Computed values

Q: What does DFT (PBE) give for Ba1 Nb1 O6 Sr1 Ti1 (#47)?
A: The mean distance from Ba to its 12 nearest neighbours is 2.873 Å.